Task: estimate the DFT-HSE06 result for Cr replacing Al in aluminum nitride (charge 0, spin 3/2, about Cs symmetry, nucleus: Al with 4 N at 1.85 to 1.90 Å, 3.15 Å from the atom with the most spin, mean of 2 alike) (remark: the isotropic part lacks core polarization).
Answer: a_iso(²⁷Al) 4.82 MHz and axial part b of the aluminum-27 hyperfine interaction (A∥ = A_iso + 2b) 0.55 MHz

Task: estimate the DD-PBE0 on HSE06 geometries result for Be replacing Al in sapphire (aluminum oxide) (charge +1, spin 1, about C1 symmetry, nucleus: Al with 6 O at 1.82 to 1.98 Å, 1.89 Å from the atom with the most spin) (remark: the isotropic part lacks core polarization).
Answer: a_iso(²⁷Al) -12.0 MHz and axial part b of the aluminum-27 hyperfine interaction (A∥ = A_iso + 2b) 0.69 MHz